monoclinic CaNiNpO₆ in C2/c, Mössbauer signal from 237Np nuclei; DFT-r2SCAN; neptunium isomer shift referenced to NpAl₂: -82 mm/s
NpSe in Fm-3m, 237Np Mössbauer spectrum; r2SCAN+rVV10; neptunium isomer shift referenced to NpAl₂: 30 mm/s
Na3Ce2NpS6 in C2/m, 237Np Mössbauer spectrum; DFT-r2SCAN; neptunium isomer shift referenced to NpAl₂: 21 mm/s
monoclinic Cs₃Rb₂NpO₆ in C2/m, Mössbauer signal from 237Np nuclei; DFT-r2SCAN; neptunium isomer shift referenced to NpAl₂: -80 mm/s; nuclear quadrupole coupling constant of neptunium: -11.91 mm/s; electric field gradient (EFG) V_zz at neptunium nuclei: -6.09 ×10²¹ V/m²; (V_xx − V_yy)/V_zz at the Np site: 0.39
Cs2NpPu2S6 in C2/m, 237Np Mössbauer spectrum; r2SCAN+rVV10; neptunium isomer shift referenced to NpAl₂: 0.00 mm/s
Rb4Np3SbTe8 in R-3m, 237Np Mössbauer spectrum; r2SCAN+rVV10; neptunium isomer shift referenced to NpAl₂: 24 mm/s
monoclinic K₂BaNpTe₄ in P2/m, Mössbauer signal from 237Np nuclei; r2SCAN+rVV10; neptunium isomer shift referenced to NpAl₂: 6 mm/s
Cs2UNp2S6 in C2/m, 237Np Mössbauer spectrum; r2SCAN+rVV10; neptunium isomer shift referenced to NpAl₂: 19 mm/s
Rb4Ag3NpBr12 in Im-3m, 237Np Mössbauer spectrum; DFT-r2SCAN; neptunium isomer shift referenced to NpAl₂: 0.00 mm/s
rhombohedral Cs₂Zn₃NpF₁₂ in R3̄m, Mössbauer signal from 237Np nuclei; DFT-r2SCAN; neptunium isomer shift referenced to NpAl₂: -6 mm/s
triclinic Rb₅Np₂Cl₁₂ in P1̄, Mössbauer signal from 237Np nuclei; DFT-r2SCAN; neptunium isomer shift referenced to NpAl₂: 15 mm/s
orthorhombic TlCuNpSe₃ in Cmcm, Mössbauer signal from 237Np nuclei; r2SCAN+rVV10; neptunium isomer shift referenced to NpAl₂: 3 mm/s